* Al2O3/GaAs(001) stack (Ga-terminated substrate), mean line of the regular Ga atoms inside the GaAs in a stack: r²SCAN ΔSCF on HSE06 geometries (remark: one small model of the interface) Ga 2p core-level shift vs. GaCl3 gas (solid BE from the GaAs VBM, gas BE from the vacuum level) -9.40 eV
* amorphous Al2O3 film on a β-Ga2O3(-201) substrate, mean line of the regular Ga atoms inside the β-Ga2O3 in a stack: r²SCAN ΔSCF on HSE06 geometries (remark: one small model of the interface; the glass has partly ordered) difference of the Ga 2p binding energy from that of gaseous GaCl3 (the solid's counted from the valence band maximum of β-Ga2O3, and the gas's from the vacuum level) -10.65 eV